Computed values

Task: estimate the r2SCAN+U result for the (121) surface of CdMnO3 (space group Pnma).
Answer: ionization energy 6.55 eV

Task: estimate the anisotropic Eliashberg theory in r2SCAN result for Zr2NbC3 (space group P63/mmc) (spin-orbit: if heavy).
Answer: superconducting temperature by anisotropic Eliashberg theory in r2SCAN, with any correction for spin-orbit coupling 30.6 K

Task: estimate the r2SCAN+rVV10 result for WAs2 (space group C2/m).
Answer: formation energy -0.09 eV per atom

Task: estimate the r2SCAN result for Ta₂Ni₄Pt (space group C2/m, monoclinic).
Answer: density 14.32 g/cm³, energy above competing phases 60 meV/atom, cohesive energy 6.13 eV/atom and states at Fermi level 0.42 per eV per atom

Task: estimate the r2SCAN+rVV10 result for ZrTiN₂ (space group R3̄m, rhombohedral).
Answer: ratio of the second-greatest to the greatest of the three principal plasma energies 0.96, share of sunlight that a flat surface absorbs 20 %, transmittance of daylight through a film 10 nm thick 67 %, plasmonic quality −ε1/ε2 at 1550 nm 4.64, reflectance at 1550 nm 96 % and contrast of the reflectance between polarisations at 1550 nm 1 points

Task: estimate the r2SCAN result for Sn₇As₆Te (space group R3̄, rhombohedral).
Answer: bulk modulus 67 GPa

Q: What does r2SCAN give for La2Zn17 (space group R-3m)?
A: The density is 7.44 g/cm³, the energy above competing phases is -2 meV/atom, the cohesive energy is 2.02 eV/atom and the states at Fermi level is 0.21 per eV per atom.

Q: What does r2SCAN+rVV10 give for Mg₂SnSe₄ (space group Cmmm, orthorhombic)?
A: The formation energy is -1.03 eV per atom.

Task: estimate the r2SCAN result for Li₃Pd₄Be₁₆Al (space group P4̄3m, cubic).
Answer: bulk modulus 127 GPa

Q: What does r2SCAN give for CuGaGeTe₄ (space group I4̄, tetragonal) (temperature: 300)?
A: The lattice thermal conductivity along c at 300 K by the Boltzmann equation in r2SCAN is 5.67 W/(m K).

Task: estimate the MPB, on r2SCAN+rVV10 with the gap of HSE06 result for CrN₂H₂ (space group P6₃/mmc, hexagonal).
Answer: least pitch of two waveguides at 1550 nm 870 nm

Task: estimate the r2SCAN result for the (102) surface of Fe₈Co₃Pt (space group I4/mmm, tetragonal).
Answer: work function 4.31 eV